DFT results

When V₂S₅ [P2/m, monoclinic] (external pressure of 1.5 GPa) is calculated with PBE, the mean atomic volume is 21.5 Å^3/atom.
When Na₂Al₂SiPb [P4mm, tetragonal] is calculated with PET-OMat-S (machine-learned potential), the mean atomic volume is 24.0 Å^3/atom.
We ran PET-MAD-S 1.6+D3(BJ) (machine-learned potential) on Al₂YSc₂N₅ [R-3m, rhombohedral] (remark: without LO-TO splitting) and found that its ω_max(Γ) is 745 1/cm.
We ran PBE on InZnScO₄ [R3m, rhombohedral] (biaxial ε∥ = +0.5%, (0001) plane) and found that its calculated band-gap energy is 1.91 eV.